Simulation summary

Calculations on PdPtAu₂ [R3m] with r2SCAN yield an imaginary part of the interband dielectric function at 0.5 eV of 54, an imaginary part of the interband dielectric function at 0.75 eV of 43, an imaginary part of the interband dielectric function at 1 eV of 34, an imaginary part of the interband dielectric function at 1.25 eV of 29, an imaginary part of the interband dielectric function at 1.5 eV of 24 and an imaginary part of the interband dielectric function at 2 eV of 20. Calculations on K₃La₂YS₆ [C2/m] with HSE06 yield a calculated direct band gap of 3.63 eV and a calculated band gap in the presence of spin-orbit coupling of 3.38 eV. Calculations on C₅H₉GdN₂O₈ [C222₁] with r²SCAN+rVV10 yield an average Bader volume of N of 17.7 Å^3, an average Bader volume of H of 4.7 Å^3, an average Bader volume of Gd of 13.9 Å^3, an average Bader volume of C of 6.5 Å^3 and an average Bader volume of O of 15.7 Å^3. Calculations on BiNiIrO₆ [P4₂nm] with r²SCAN+U yield a bulk/shear modulus ratio of 2.19, a longitudinal sound velocity of 5.59 km s⁻¹, a transverse acoustic velocity of 2.98 km s⁻¹, an average elastic wave velocity vm of 3.33 km s⁻¹, a T_Debye of 437 K and a theoretical minimum κL of 1.2 W/(m K).